Relaxed structures from a DFT study of interstitial N at the threading screw (c-type) dislocation in GaN (P63mc)

They can include metastable forms and reference structures, such as a clean host or a free molecule. Learned potentials proposed many of the starting structures, and made any amorphous part.

The defect in the dipole's cell (Ga336N337, charge -1), relaxed in r2SCAN:
673
Lattice="17.5781 -19.2567 2.5678 20.6375 19.2567 -2.5087 0 0 10.3674" pbc="T T T"
N 15.412 13.266 -1.373
N 16.976 10.523 -1.329
N 23.315 10.564 -1.305
N 24.904 13.325 -1.292
N 20.144 10.548 -1.239
N 18.567 13.3 -1.18
N 21.734 13.32 -1.158
N 23.31 16.089 -0.989
Ga 13.746 8.702 -0.905
Ga 26.521 8.722 -0.896
N 20.145 16.075 -0.943
Ga 15.357 11.435 -0.782
Ga 15.336 5.953 -0.652
Ga 24.906 5.995 -0.689
Ga 16.941 8.698 -0.675
Ga 23.325 8.729 -0.671
Ga 24.929 11.472 -0.734
Ga 20.133 8.716 -0.595
Ga 18.543 11.452 -0.61
Ga 21.735 11.468 -0.595
Ga 16.956 14.191 -0.557
Ga 18.533 5.963 -0.506
Ga 21.722 5.979 -0.516
Ga 20.14 14.207 -0.453
Ga 23.331 14.218 -0.507
Ga 23.302 3.244 -0.355
N 4.258 3.245 -0.251
Ga 16.94 3.215 -0.324
Ga 20.127 3.226 -0.28
Ga 18.547 16.95 -0.236
Ga 21.723 16.962 -0.222
Ga 12.193 0.462 0.023
Ga 15.374 0.467 -0.007
Ga 18.551 0.47 0.003
Ga 21.716 0.482 0.006
N 32.828 3.219 -0.007
N 7.499 3.236 0.061
N 9.266 0.39 0.235
Ga 2.642 2.29 0.231
Ga 23.38 -2.262 0.379
Ga 5.833 2.29 0.354
Ga 34.472 2.264 0.371
N 28.283 -3.164 0.526
Ga 13.82 -2.287 0.481
N 9.052 5.959 0.508
N 31.227 5.954 0.459
Ga 26.586 -2.224 0.63
Ga 31.267 2.216 0.63
N 29.575 3.184 0.624
N 10.617 8.714 0.706
N 29.655 8.722 0.725
N 29.8 -5.957 0.833
Ga 24.983 -5.005 0.79
N 8.951 -3.152 0.775
N 10.737 3.221 0.812
Ga 32.871 5.005 0.835
N 7.434 -5.931 0.917
Ga 12.242 -5.03 0.905
Ga 10.634 -2.247 0.937
Ga 9.05 2.389 0.876
Ga 7.395 5.038 0.876
N 28.057 5.956 0.913
N 12.216 5.952 0.979
Ga 10.65 -7.78 1.135
Ga 26.57 -7.767 1.091
N 13.787 8.705 1.05
N 26.484 8.728 1.06
Ga 28.158 -4.991 1.209
N 31.475 -3.261 1.185
Ga 8.985 7.789 1.157
N 15.391 11.44 1.171
N 24.902 11.494 1.221
N 5.823 -3.168 1.316
N 26.427 3.21 1.313
Ga 29.706 4.992 1.289
N 15.362 5.926 1.305
N 24.879 5.971 1.265
N 16.959 8.689 1.279
N 23.305 8.728 1.283
N 18.554 11.462 1.344
Ga 9.066 -4.991 1.36
N 13.79 3.142 1.443
Ga 10.579 5.031 1.397
N 18.539 5.937 1.448
N 21.712 5.955 1.438
N 20.131 8.709 1.358
N 21.725 11.481 1.359
N 16.983 14.217 1.398
N 23.315 14.251 1.448
Ga 7.48 -7.779 1.493
Ga 29.739 -7.786 1.464
N 34.572 -3.2 1.531
N 30.149 -0.423 1.513
Ga 12.159 7.796 1.546
Ga 28.113 7.789 1.532
N 20.144 14.234 1.501
Ga 29.833 -2.35 1.618
N 16.955 3.17 1.632
N 23.29 3.197 1.601
Ga 31.365 -5.086 1.719
N 7.169 -0.374 1.664
N 27.873 0.371 1.681
N 20.127 3.185 1.675
Ga 13.751 10.547 1.661
Ga 26.524 10.559 1.711
N 18.559 16.989 1.719
N 21.725 17.001 1.733
Ga 5.883 -5.036 1.784
N 4.181 -0.392 1.807
N 33.055 -0.432 1.846
Ga 28.039 2.291 1.805
Ga 26.507 5.069 1.799
Ga 15.34 7.789 1.848
Ga 24.922 7.816 1.84
Ga 7.403 -2.256 1.889
N 1.058 -0.413 1.854
N 36.14 -0.423 1.918
N 15.398 0.397 1.949
N 24.854 0.423 1.93
Ga 13.743 5.033 1.874
Ga 16.949 10.529 1.904
Ga 23.333 10.561 1.926
Ga 15.369 13.26 1.863
Ga 24.933 13.314 1.936
N 12.243 0.293 1.978
N 18.559 0.421 1.958
N 21.717 0.43 1.962
Ga 18.538 7.793 2.001
Ga 21.731 7.808 1.999
Ga 20.14 10.548 1.992
Ga 12.222 2.222 2.058
Ga 16.939 5.045 2.101
Ga 23.321 5.067 2.074
Ga 18.547 13.286 2.052
Ga 21.738 13.302 2.073
N 18.624 -16.019 2.248
Ga 4.261 -2.281 2.189
Ga 32.957 -2.327 2.167
N 2.632 2.353 2.187
Ga 20.132 5.055 2.161
Ga 23.33 16.055 2.239
N 15.416 -16.025 2.298
N 17.002 -2.339 2.277
N 20.186 -2.328 2.259
N 23.375 -2.326 2.338
N 28.93 -0.397 2.279
Ga 8.808 0.345 2.309
Ga 15.368 2.29 2.32
Ga 24.895 2.319 2.259
N 34.47 2.333 2.334
N 5.812 2.382 2.304
Ga 20.136 16.041 2.287
N 13.829 -2.363 2.432
Ga 18.545 2.302 2.396
Ga 21.724 2.312 2.388
N 17.007 -13.289 2.498
N 20.217 -13.282 2.51
N 18.604 -5.075 2.484
N 21.8 -5.068 2.535
N 13.793 -13.295 2.645
N 18.608 -10.55 2.605
N 17.006 -7.817 2.628
N 20.209 -7.809 2.618
N 15.412 -5.085 2.582
N 26.577 -2.349 2.598
Ga 31.519 0.449 2.628
Ga 2.621 0.463 2.591
Ga 5.727 0.476 2.586
N 31.261 2.359 2.606
N 23.429 -13.282 2.693
N 15.402 -10.557 2.679
N 21.815 -10.544 2.686
N 24.996 -5.06 2.745
Ga 16.987 -0.455 2.699
Ga 20.148 -0.447 2.699
Ga 23.3 -0.434 2.72
Ga 26.414 -0.435 2.743
Ga 34.564 0.432 2.687
Ga 37.695 0.453 2.668
Ga 17.027 -16.973 2.797
N 13.809 -7.823 2.791
N 23.409 -7.801 2.76
Ga 13.836 -0.461 2.753
N 8.965 2.272 2.832
N 7.424 5.065 2.83
N 32.851 5.063 2.792
N 12.197 -10.547 2.902
N 25.017 -10.541 2.922
N 12.229 -5.096 2.858
N 10.678 -2.423 2.898
N 26.603 -7.784 3.048
Ga 18.602 -3.205 2.977
Ga 21.781 -3.194 3.013
Ga 4.21 3.217 2.976
Ga 15.42 -14.23 3.117
Ga 18.611 -14.22 3.057
Ga 21.797 -14.215 3.147
N 10.608 -7.779 3.093
Ga 15.435 -3.215 3.065
Ga 10.715 -0.537 3.109
N 9.031 7.775 3.115
Ga 17.015 -11.475 3.233
Ga 20.203 -11.464 3.24
Ga 17.021 -5.966 3.202
Ga 20.201 -5.954 3.183
N 28.199 -5.034 3.166
Ga 24.965 -3.176 3.189
Ga 32.873 3.172 3.205
N 29.638 5.013 3.249
Ga 15.427 -8.728 3.338
Ga 18.611 -8.715 3.256
Ga 21.795 -8.705 3.326
Ga 23.384 -5.943 3.316
N 9.011 -4.996 3.322
Ga 7.38 3.185 3.273
Ga 13.825 -11.481 3.38
Ga 23.386 -11.46 3.406
N 29.783 -7.786 3.421
Ga 13.849 -5.983 3.381
Ga 12.298 -3.246 3.363
N 10.624 4.977 3.359
Ga 24.977 -8.699 3.545
N 7.435 -7.76 3.451
N 29.929 -2.46 3.544
N 12.2 7.76 3.504
N 28.068 7.785 3.49
Ga 12.236 -8.718 3.564
Ga 26.559 -5.931 3.62
N 13.786 10.538 3.618
Ga 10.647 -11.486 3.669
Ga 10.654 -5.943 3.723
N 31.417 -5.087 3.671
N 5.85 -4.983 3.742
Ga 28.173 -3.183 3.723
Ga 8.979 5.935 3.732
Ga 31.288 5.924 3.682
N 26.49 10.559 3.666
N 7.434 -2.173 3.849
N 27.947 2.273 3.754
Ga 29.644 3.167 3.826
N 13.789 4.99 3.832
N 26.449 5.054 3.753
N 15.37 7.769 3.803
N 24.89 7.808 3.794
N 15.377 13.309 3.815
Ga 9.063 -8.707 3.894
Ga 28.148 -8.7 3.882
Ga 10.571 8.712 3.933
N 16.964 10.539 3.857
N 20.138 10.555 3.946
N 23.313 10.565 3.879
N 24.901 13.325 3.892
Ga 9.081 -3.171 3.98
N 12.236 2.178 4.003
Ga 10.563 3.144 4.005
N 23.292 5.045 4.027
N 18.547 7.783 3.954
N 21.719 7.799 3.952
Ga 29.703 8.705 3.952
N 18.549 13.315 4.006
N 21.727 13.324 4.027
Ga 7.48 -5.938 4.144
Ga 29.74 -5.948 4.057
N 32.993 -2.288 4.12
N 4.263 -2.233 4.145
N 16.956 5.016 4.055
N 20.128 5.031 4.114
Ga 28.112 5.951 4.139
Ga 29.709 -0.675 4.236
N 24.853 2.287 4.212
Ga 12.15 5.94 4.206
N 20.124 16.084 4.242
N 23.301 16.091 4.196
N 15.372 2.248 4.274
N 21.708 2.277 4.342
Ga 13.745 8.709 4.278
Ga 26.523 8.718 4.287
Ga 31.379 -3.291 4.445
N 18.543 2.266 4.35
Ga 15.343 11.462 4.399
Ga 24.929 11.471 4.449
Ga 5.902 -3.18 4.541
N 2.657 0.503 4.543
N 5.856 0.538 4.518
Ga 26.494 3.258 4.534
Ga 15.337 5.956 4.532
Ga 24.913 5.989 4.495
Ga 16.936 8.708 4.508
Ga 23.326 8.728 4.513
N 31.334 0.386 4.567
N 34.513 0.475 4.642
N 37.689 0.491 4.622
Ga 20.131 8.72 4.589
Ga 18.535 11.463 4.574
Ga 21.732 11.471 4.589
Ga 16.935 14.215 4.626
N 13.768 -0.511 4.709
N 16.962 -0.493 4.654
N 20.135 -0.484 4.653
N 23.281 -0.48 4.674
N 26.365 -0.476 4.695
Ga 13.735 3.204 4.665
Ga 18.532 5.967 4.677
Ga 21.724 5.98 4.668
Ga 20.131 14.214 4.73
Ga 23.327 14.219 4.676
N 17.025 -16.917 4.755
Ga 34.532 -3.234 4.76
Ga 23.31 3.246 4.828
N 18.588 -3.23 4.932
Ga 7.51 -0.405 4.903
Ga 27.959 0.542 4.915
N 4.256 3.245 4.934
Ga 16.941 3.216 4.859
Ga 20.129 3.227 4.904
N 18.611 -14.172 5.012
N 15.385 -3.237 5.021
N 21.79 -3.224 4.971
Ga 4.266 -0.449 5.041
Ga 18.52 16.959 4.95
Ga 21.711 16.964 4.962
N 15.412 -14.181 5.073
N 21.807 -14.162 5.101
N 20.207 -5.965 5.138
Ga 1.068 -0.462 5.085
Ga 32.901 -0.515 5.081
N 10.464 -0.408 5.089
N 17.008 -11.444 5.187
N 20.211 -11.435 5.193
N 18.609 -8.705 5.209
N 17 -5.972 5.156
N 24.999 -3.217 5.152
Ga 36.099 -0.478 5.152
Ga 12.193 0.463 5.207
Ga 15.373 0.468 5.177
Ga 18.551 0.471 5.188
Ga 21.714 0.485 5.194
Ga 24.847 0.52 5.164
N 7.498 3.236 5.245
N 32.809 3.198 5.17
N 13.804 -11.452 5.335
N 15.403 -8.711 5.292
N 21.815 -8.701 5.28
N 13.793 -5.97 5.337
N 23.415 -5.96 5.273
N 12.164 -3.212 5.326
N 23.414 -11.442 5.36
N 9.264 0.389 5.419
Ga 2.639 2.29 5.415
Ga 15.427 -16.062 5.524
Ga 18.612 -16.048 5.477
N 12.198 -8.711 5.521
N 25.019 -8.707 5.503
Ga 16.998 -2.286 5.506
Ga 20.183 -2.28 5.488
Ga 5.832 2.29 5.538
N 10.607 -11.476 5.627
N 26.622 -5.943 5.58
Ga 23.369 -2.262 5.566
Ga 34.458 2.255 5.556
N 31.227 5.954 5.642
Ga 17.013 -13.305 5.728
Ga 20.197 -13.293 5.739
N 10.591 -5.943 5.683
Ga 18.605 -5.038 5.714
N 28.242 -3.154 5.689
Ga 13.819 -2.287 5.665
N 9.052 5.96 5.692
Ga 18.607 -10.546 5.835
N 28.197 -8.717 5.84
Ga 20.202 -7.787 5.848
Ga 15.421 -5.044 5.812
Ga 21.793 -5.027 5.765
Ga 26.553 -2.238 5.8
Ga 31.244 2.223 5.81
N 29.572 3.198 5.784
Ga 13.829 -13.316 5.871
Ga 23.38 -13.294 5.92
Ga 15.42 -10.556 5.909
Ga 21.794 -10.538 5.915
N 9.021 -8.709 5.851
Ga 17.015 -7.797 5.859
N 10.618 8.717 5.889
N 29.655 8.722 5.909
Ga 13.83 -7.801 6.021
Ga 23.39 -7.778 5.99
N 29.785 -5.941 6.015
Ga 24.977 -5.008 5.977
N 8.949 -3.152 5.959
N 10.736 3.221 5.997
Ga 32.865 4.997 6.021
Ga 12.235 -10.559 6.128
N 7.433 -5.932 6.101
Ga 12.241 -5.03 6.089
Ga 10.633 -2.248 6.122
Ga 9.05 2.389 6.06
Ga 7.395 5.039 6.06
N 28.061 5.957 6.095
Ga 24.98 -10.541 6.15
N 12.217 5.953 6.163
N 13.788 8.706 6.234
N 26.485 8.726 6.243
Ga 10.649 -7.781 6.319
Ga 26.57 -7.763 6.276
Ga 8.986 7.791 6.34
Ga 28.152 -4.961 6.392
N 31.355 -3.148 6.389
N 24.889 5.961 6.448
N 15.391 11.446 6.351
N 24.902 11.493 6.405
Ga 9.065 -4.992 6.544
N 5.82 -3.168 6.5
N 26.47 3.184 6.491
Ga 29.709 4.997 6.473
N 15.363 5.926 6.488
N 16.959 8.69 6.462
N 20.133 8.708 6.542
N 23.308 8.723 6.467
N 18.555 11.463 6.527
N 21.727 11.479 6.542
Ga 29.736 -7.772 6.646
N 13.792 3.142 6.626
Ga 10.579 5.031 6.58
N 18.541 5.936 6.632
N 21.717 5.951 6.622
N 16.987 14.223 6.579
N 23.318 14.249 6.631
Ga 7.48 -7.78 6.677
N 34.522 -3.166 6.717
Ga 12.159 7.796 6.73
Ga 28.114 7.789 6.715
N 20.148 14.234 6.683
Ga 29.738 -2.113 6.789
N 7.165 -0.375 6.848
N 16.959 3.169 6.816
N 23.313 3.187 6.785
Ga 13.754 10.547 6.845
Ga 31.321 -5.019 6.893
N 28.242 0.373 6.924
N 20.137 3.182 6.859
Ga 26.525 10.557 6.894
N 18.575 16.993 6.902
N 21.732 17.001 6.916
Ga 5.881 -5.036 6.968
N 1.032 -0.41 7.039
N 4.171 -0.392 6.991
N 32.845 -0.365 7.046
Ga 28.112 2.306 6.988
Ga 26.518 5.056 6.978
Ga 15.341 7.788 7.031
Ga 24.926 7.81 7.023
Ga 15.374 13.264 7.042
Ga 7.4 -2.256 7.073
N 36.07 -0.411 7.106
N 29.54 -0.219 7.118
N 15.403 0.396 7.133
N 18.573 0.419 7.143
N 21.754 0.427 7.149
N 24.954 0.418 7.12
Ga 13.744 5.033 7.058
Ga 16.95 10.53 7.085
Ga 23.335 10.558 7.109
Ga 24.935 13.313 7.12
N 12.245 0.293 7.162
Ga 12.223 2.222 7.242
Ga 18.539 7.793 7.184
Ga 21.734 7.805 7.182
Ga 20.141 10.546 7.175
Ga 18.551 13.286 7.234
Ga 16.941 5.045 7.284
Ga 20.136 5.053 7.344
Ga 23.328 5.06 7.257
Ga 21.741 13.3 7.256
N 18.619 -16.021 7.433
Ga 4.255 -2.281 7.373
N 20.198 -2.328 7.444
Ga 32.898 -2.277 7.355
Ga 24.928 2.316 7.447
N 2.625 2.353 7.371
Ga 23.335 16.054 7.422
N 15.405 -16.033 7.482
N 17.008 -2.338 7.461
N 23.406 -2.323 7.524
Ga 8.806 0.344 7.493
Ga 15.371 2.289 7.504
N 34.439 2.348 7.514
N 5.809 2.381 7.487
Ga 20.146 16.039 7.47
N 13.831 -2.363 7.616
Ga 18.552 2.301 7.58
Ga 21.738 2.31 7.572
N 17.004 -13.292 7.682
N 20.216 -13.282 7.694
N 18.608 -5.074 7.668
N 21.809 -5.062 7.72
N 13.788 -13.303 7.829
N 18.608 -10.55 7.789
N 17.007 -7.817 7.812
N 20.211 -7.807 7.802
N 15.414 -5.084 7.766
N 26.65 -2.343 7.776
Ga 2.608 0.463 7.773
Ga 5.722 0.475 7.769
Ga 37.658 0.453 7.848
N 31.201 2.431 7.795
N 23.428 -13.281 7.878
N 15.401 -10.56 7.863
N 21.817 -10.541 7.87
N 23.415 -7.794 7.945
N 25.012 -5.042 7.933
Ga 13.839 -0.461 7.937
Ga 16.994 -0.455 7.883
Ga 20.169 -0.446 7.883
Ga 23.359 -0.431 7.904
Ga 26.571 -0.432 7.905
Ga 34.463 0.446 7.856
Ga 31.249 0.518 7.858
Ga 17.02 -16.975 7.982
N 13.81 -7.823 7.974
N 12.23 -5.096 8.041
N 8.963 2.271 8.015
N 7.423 5.064 8.013
N 32.843 5.068 7.976
N 12.197 -10.548 8.085
N 25.019 -10.536 8.107
N 10.679 -2.423 8.081
Ga 18.609 -14.221 8.241
N 26.61 -7.772 8.233
Ga 15.438 -3.215 8.249
Ga 18.61 -3.203 8.16
Ga 21.801 -3.187 8.198
Ga 4.205 3.216 8.159
Ga 15.416 -14.235 8.302
Ga 21.797 -14.215 8.331
N 10.609 -7.779 8.277
Ga 10.715 -0.537 8.291
N 9.031 7.774 8.298
Ga 17.015 -11.476 8.417
Ga 20.203 -11.463 8.424
Ga 18.613 -8.714 8.439
Ga 17.024 -5.966 8.386
Ga 20.207 -5.95 8.367
N 28.227 -5.009 8.358
Ga 25.013 -3.153 8.38
Ga 32.848 3.176 8.399
N 29.623 5.033 8.437
Ga 15.427 -8.729 8.522
Ga 21.799 -8.701 8.509
Ga 23.396 -5.933 8.5
N 9.012 -4.997 8.505
Ga 12.3 -3.246 8.546
Ga 7.378 3.184 8.456
N 10.623 4.975 8.542
Ga 13.823 -11.485 8.563
Ga 23.388 -11.457 8.589
N 7.435 -7.761 8.634
N 29.787 -7.782 8.604
Ga 13.85 -5.983 8.564
Ga 12.237 -8.718 8.748
Ga 24.983 -8.692 8.728
N 12.2 7.757 8.688
N 28.065 7.794 8.673
Ga 26.578 -5.914 8.801
N 31.422 -5.068 8.842
N 29.982 -2.311 8.793
N 13.791 10.528 8.801
N 26.49 10.561 8.85
Ga 10.648 -11.485 8.853
Ga 10.655 -5.944 8.907
N 5.851 -4.984 8.926
Ga 28.266 -3.163 8.93
N 27.908 2.301 8.942
N 26.439 5.063 8.932
Ga 8.977 5.934 8.915
Ga 31.283 5.93 8.868
N 7.436 -2.174 9.032
Ga 29.613 3.202 9.043
N 13.788 4.989 9.015
N 15.372 7.765 8.987
N 24.888 7.812 8.976
Ga 9.064 -8.708 9.078
Ga 28.152 -8.697 9.065
N 18.55 7.777 9.137
N 21.72 7.796 9.135
Ga 10.57 8.709 9.116
Ga 29.701 8.708 9.135
Ga 29.756 -5.947 9.242
Ga 9.082 -3.172 9.163
N 12.235 2.178 9.187
Ga 10.561 3.142 9.188
N 16.956 5.013 9.239
N 23.29 5.043 9.21
Ga 7.481 -5.939 9.327
N 33.027 -2.258 9.302
N 4.267 -2.234 9.328
N 20.127 5.028 9.297
Ga 28.099 5.964 9.324
N 24.841 2.284 9.397
Ga 12.149 5.938 9.39
N 15.371 2.247 9.457
N 18.541 2.265 9.533
N 21.703 2.275 9.524
Ga 31.415 -3.279 9.612
Ga 5.904 -3.181 9.724
N 2.666 0.505 9.724
N 5.86 0.538 9.7
Ga 26.465 3.276 9.728
Ga 29.911 -0.594 9.831
N 16.962 -0.494 9.837
N 20.135 -0.486 9.835
N 26.369 -0.487 9.843
N 31.488 0.52 9.777
N 34.571 0.501 9.802
N 37.711 0.496 9.799
Ga 13.734 3.203 9.849
N 17.009 -16.916 9.938
Ga 34.55 -3.231 9.944
N 13.768 -0.512 9.892
N 23.284 -0.483 9.852
Ga 27.971 0.539 10.004
N 18.59 -3.23 10.115
Ga 7.513 -0.404 10.086
N 18.608 -14.174 10.195
N 15.386 -3.237 10.205
N 21.796 -3.223 10.153
Ga 4.271 -0.45 10.224
N 15.406 -14.183 10.257
N 21.805 -14.163 10.285
N 17.001 -5.972 10.34
N 20.209 -5.964 10.321
N 25.024 -3.207 10.34
Ga 1.08 -0.461 10.266
Ga 32.991 -0.493 10.258
Ga 36.128 -0.472 10.328
N 10.465 -0.408 10.271
Ga 24.858 0.508 10.337
N 17.007 -11.445 10.371
N 20.211 -11.436 10.377
N 18.609 -8.705 10.393
N 13.803 -11.451 10.518
N 23.414 -11.442 10.544
N 15.403 -8.711 10.476
N 21.816 -8.7 10.464
N 13.794 -5.97 10.52
N 23.421 -5.957 10.456
N 12.165 -3.212 10.51
Ga 15.41 -16.066 10.709
Ga 18.603 -16.05 10.66
N 12.198 -8.71 10.704
N 25.02 -8.707 10.685
Ga 16.999 -2.287 10.689
Ga 20.186 -2.28 10.67
N 10.606 -11.471 10.81
N 26.628 -5.944 10.761
Ga 17.01 -13.307 10.911
Ga 20.195 -13.294 10.922
N 10.591 -5.942 10.866
Ga 18.606 -5.038 10.897
Ga 21.796 -5.027 10.948
Ga 18.606 -10.546 11.018
N 9.021 -8.706 11.034
N 28.197 -8.721 11.023
Ga 17.015 -7.797 11.042
Ga 20.203 -7.787 11.031
Ga 15.422 -5.044 10.996
Ga 13.824 -13.315 11.054
Ga 23.378 -13.295 11.103
Ga 15.42 -10.556 11.092
Ga 21.794 -10.538 11.099
Ga 13.83 -7.8 11.204
Ga 23.391 -7.777 11.172
Ga 12.235 -10.558 11.312
Ga 24.98 -10.542 11.333
